First-principles data

At the LDA level, Heusler SnCo₂Hf in Fm-3m, cubic shows an average DOS within approximately ±0.2 eV of the Fermi level of 0.892 states/eV per atom, a Fermi velocity averaged over the Fermi surface of 2.124 10⁵ m/s, a spin polarization around the Fermi energy of -27.34 % and a max. atomic spin moment ms of 0.782 μB.

At the EAM (force field) level, PtCo₃Ni intermetallic in R3m, rhombohedral (uniaxially strained by +1.5% along [010]) shows an atomic volume of 11.9 A^3/atom.

According to r2SCAN, Sr2CaGa2P4 in P1 (+1.5% uniaxial strain along [100]) has a computed bandgap energy of 1.47 eV.

According to r2SCAN, ordered Ba₀.₅Sr₀.₅Ni₃ in R-3m, rhombohedral (P = 4 GPa) has an atomic volume of 17.7 A^3/atom.

At the LDA level, the gold tungsten sulfide Au₂WS₄ in I-42m, tetragonal shows a computed Eg^dir of 1.192 eV.

According to PBEsol, Co₃Au₃Sn₂ intermetallic in Pm, monoclinic has an average DOS within approximately ±0.4 eV of the Fermi level of 1.004 states/eV per atom and a max. atomic spin moment ms of 1.153 μB.

According to PBEsol, WMn2GaB4 in Pmmm has a computed bandgap energy of 0.00 eV.

At the PBEsol level, AlGa₃N₃P in R3m, rhombohedral shows an atomic volume of 13.1 A^3/atom.